4M-yttrium selenide fluoride, P$_{\mathrm{Se}}$ (site 4 of 4), 1/16 substitution; DFT-LDA; net spin moment of the cell: 0.976 μB; largest spin moment on one atom: 0.584 μB
scheelite-type calcium molybdenum oxide (I4$_1$/a), Te$_{\mathrm{Ca}}$, 1/8 substitution; r²SCAN; net spin moment of the cell: 2 μB; largest spin moment on one atom: 0.480 μB
trigonal ordered Ga$_{0.5}$Al$_{0.5}$N (P3m1), Si$_{\mathrm{N}}$ (site 7 of 8), 4.17% Si doping; r²SCAN (remark: doubtful: the moment doesn't fit the electron count, so bands are partly filled on this k-mesh); net spin moment of the cell: 0.750 μB; largest spin moment on one atom: 0.144 μB
monoclinic strontium monofluorophosphate (P2$_1$/c), neutral v$_{\mathrm{Sr}}$, 24 atoms per supercell; DFT-LDA; net spin moment of the cell: 0.000 μB; largest spin moment on one atom: 0.001 μB
tetragonal strontium hafnium oxide (I4/mcm), Ru$_{\mathrm{Hf}}$, 1/6 substitution; GGA-PBEsol; net spin moment of the cell: 2 μB; largest spin moment on one atom: 1.184 μB
2H-ScCuO$_2$, Fe$_{\mathrm{Cu}}$, 1/8 substitution; HSE; net spin moment of the cell: 3 μB; largest spin moment on one atom: 2.760 μB
trigonal ScGeSb$_3$Te$_7$ (P3m1), neutral Ge$_{\mathrm{Te}}$ (site 2 of 7), 36 atoms per supercell; SCAN0; net spin moment of the cell: 0.000 μB; largest spin moment on one atom: 0.000 μB
cubic Sr$_2$AlSbO$_6$ (Fm$\bar{3}$m), neutral v$_{\mathrm{Sb}}$, 40 atoms per supercell; GGA-PBEsol (remark: doubtful: the moment doesn't fit the electron count, so bands are partly filled on this k-mesh); net spin moment of the cell: 4.606 μB; largest spin moment on one atom: 0.427 μB
monoclinic YFe$_2$O$_4$ (P2/m), Co$_{\mathrm{Fe}}$, 1/8 substitution; r²SCAN; net spin moment of the cell: 1.008 μB; largest spin moment on one atom: 3.841 μB
monoclinic YScO$_4$ (Cm), Ti$_{\mathrm{Y}}$, 12.5% Ti doping; r²SCAN; net spin moment of the cell: 1 μB; largest spin moment on one atom: 0.232 μB
inverse spinel diiron nickel tetraoxide (Imma), Cr$_{\mathrm{Ni}}$, 1/4 substitution; EV93 (remark: doubtful: the moment doesn't fit the electron count, so bands are partly filled on this k-mesh); net spin moment of the cell: 40.31 μB; largest spin moment on one atom: 3.953 μB
cubic ordered Mg$_{0.25}$Zn$_{0.75}$S (P$\bar{4}$3m), Bi$_{\mathrm{S}}$, 1/16 substitution; LDA+U; net spin moment of the cell: 1 μB; largest spin moment on one atom: 0.239 μB